First-principles data

- Dy₃MnAlS₇ (P6₃): PBE average volume per atom 20.1 Å³ per atom
- BaZrO₃ (I4/mcm), -1% uniaxial strain along [001]: PBEsol calculated smallest valence-to-conduction band gap at the same k-point 3.185 eV [experiment: unstrained BaZrO3 (cubic perovskite, Pm-3m): smallest direct gap 5.3 eV (Gamma-Gamma)]
- CdZnP₂S₆ (C2), +2% biaxial strain in the (001) plane: PET-OMat-S+D3(BJ) (machine-learned potential) strain energy 6.568 meV atom⁻¹, mean in-plane stress σ∥ (positive = tensile) 2.454 GPa
- In4Te2SeS (P3m1), -0.75% biaxial strain in the (0001) plane: PBE+D3(BJ) strain energy 0.967 meV atom⁻¹, mean in-plane stress σ∥ (positive = tensile) -0.513 GPa
- TaW2ReSe8 (Pmm2), -1.6% uniaxial strain along [001]: PBE+D3(BJ) (remark: doubtful) largest on-site spin moment 0.252 μB
- Co₃Al (P-3m1), -3% uniaxial strain along [11-20]: r²SCAN N(E) within ~0.4 eV of EF 0.770 states/eV per atom, largest on-site spin moment 2.035 μB
- Mn₂Co₂₁B₆ (Fm-3m): PBE net magnetic moment μ 0.95 μ_B/atom
- ZrPI, freestanding sheet: PBEsol (remark: without LO-TO splitting) ω_max(Γ) 323 cm-1
- NiAs-type MoN (P63/mmc), -1.5% biaxial strain in the (11-20) plane: CHGNet 0.3.0 (machine-learned potential) strain energy 5.733 meV atom⁻¹, mean in-plane stress σ∥ (positive = tensile) -5.643 GPa
- Mo₉PtRuCu (P4mm): MACE-MPA-0 (machine-learned potential) enthalpy of formation 0.10 eV atom⁻¹
- Y₂ScAlO₆ (R-3): PBEsol static dielectric constant κ 25.5
- WZ AlAs, -0.75% uniaxial strain along [1-100]: PBE strain energy 0.455 meV atom⁻¹, applied uniaxial stress (σ > 0 for tension) -0.784 GPa